Simulation summary

r²SCAN predicts that NaBa3RhO6 (space group R-3c) has a quadrupole coupling size (Ba) of 80.1 MHz, a highest NQR line (Ba) of 42.2 MHz, a field gradient Vzz (Rh) of 14.6 ×10²¹ V/m², a field gradient's asymmetry (Rh) of 0.26, a field gradient Vzz (O) of 9.21 ×10²¹ V/m² and a field gradient's asymmetry (O) of 0.44.
r²SCAN gives Ta4FePt (space group P4/mcc) a nearest neighbours (Fe–Fe) of 2.54 Å, a nearest neighbours (Pt–Pt) of 2.54 Å and a nearest neighbours (Ta–Fe) of 2.61 Å.